Simulation summary

BiGeSbO6 (P312) by DD-r2SCANH with spin-orbit coupling -> excess of the least direct gap over the band gap by DD-r2SCANH 0.31 eV
SnZrO3 (R3m) by DD-r2SCANH with spin-orbit coupling -> excess of the least direct gap over the band gap by DD-r2SCANH 0.00 eV
perovskite YGaO3 (Pnma) by DD-r2SCANH with spin-orbit coupling -> excess of the least direct gap over the band gap by DD-r2SCANH 0.00 eV
KNaAs2H4 (C2) by DD-r2SCANH with spin-orbit coupling -> excess of the least direct gap over the band gap by DD-r2SCANH 0.04 eV
NbLaO4 (P21) by DD-r2SCANH with spin-orbit coupling -> excess of the least direct gap over the band gap by DD-r2SCANH 0.02 eV
NaReO4 (I41/a) by DD-r2SCANH with spin-orbit coupling -> excess of the least direct gap over the band gap by DD-r2SCANH 0.00 eV
HfSrF6 (Cmme) by DD-r2SCANH with spin-orbit coupling -> excess of the least direct gap over the band gap by DD-r2SCANH 0.00 eV
ZnLi2Se2 (P3m1) by DD-r2SCANH with spin-orbit coupling -> excess of the least direct gap over the band gap by DD-r2SCANH 0.00 eV
chalcopyrite MgSiN2 by DD-r2SCANH -> excess of the least direct gap over the band gap by DD-r2SCANH 0.22 eV
HgPb2O2I2 (C2/m) by DD-r2SCANH with spin-orbit coupling -> excess of the least direct gap over the band gap by DD-r2SCANH 0.28 eV
cotunnite-type PbBr2 (Pnma) by DD-r2SCANH with spin-orbit coupling -> excess of the least direct gap over the band gap by DD-r2SCANH 0.11 eV
Y2CaSe4 (P2/m) by DD-r2SCANH with spin-orbit coupling -> excess of the least direct gap over the band gap by DD-r2SCANH 0.00 eV
Al2AuLiTe4 (I-4) by DD-r2SCANH with spin-orbit coupling -> excess of the least direct gap over the band gap by DD-r2SCANH 0.00 eV
SrNaP (P-62m) by DD-r2SCANH with spin-orbit coupling -> excess of the least direct gap over the band gap by DD-r2SCANH 0.00 eV
Bi2Pb5O4F8 (Imm2) by DD-r2SCANH with spin-orbit coupling -> excess of the least direct gap over the band gap by DD-r2SCANH 0.39 eV
BiCaO2I (I4mm) by DD-r2SCANH with spin-orbit coupling -> excess of the least direct gap over the band gap by DD-r2SCANH 0.18 eV
dolomite-type MgSnB2O6 by DD-r2SCANH with spin-orbit coupling -> excess of the least direct gap over the band gap by DD-r2SCANH 0.09 eV
ZrSrLi2F8 (I-4) by DD-r2SCANH with spin-orbit coupling -> excess of the least direct gap over the band gap by DD-r2SCANH 0.06 eV
TeO2 (P3121) by DD-r2SCANH with spin-orbit coupling -> excess of the least direct gap over the band gap by DD-r2SCANH 0.15 eV
RaHI (P4/nmm) by DD-r2SCANH with spin-orbit coupling -> excess of the least direct gap over the band gap by DD-r2SCANH 0.00 eV
BiCaS2I (C2/m) by DD-r2SCANH with spin-orbit coupling -> excess of the least direct gap over the band gap by DD-r2SCANH 0.06 eV
AgLuSe2 (R3m) by DD-r2SCANH with spin-orbit coupling -> excess of the least direct gap over the band gap by DD-r2SCANH 0.38 eV
ScGa(CN2)3 (P-6c2) by DD-r2SCANH with spin-orbit coupling -> excess of the least direct gap over the band gap by DD-r2SCANH 0.12 eV
α-HfNI by DD-r2SCANH with spin-orbit coupling -> excess of the least direct gap over the band gap by DD-r2SCANH 0.00 eV